Calculated properties

Within DFT (r2SCAN), Mg2AlO2(BO3) [Pbam] (at 600 K) is found to have a third- to second-order force ratio F_3/F_2 in percent at classical thermal displacements of 17, a four-phonon percentage of the total scattering rate of heat-carrying phonons of 10 and a percentage contribution of tunneling to thermal conductivity of 16.